First-principles data

[DFT (PBEsol)] B1 C1 Zr2 (space group No. 123): incompressibility = 200 GPa